Calculated properties

Task: estimate the PET-MAD-S 1.6+D3(BJ) (machine-learned potential) result for ordered AlAs0.5Sb0.5 (R3m, rhombohedral).
Answer: atomic volume 25.8 Å³ per atom

Task: estimate the r²SCAN+D3(BJ) result for Cl6 Cs1 In1 Li1 Rb1 (F-43m, cubic).
Answer: atomic volume 26.3 Å³ per atom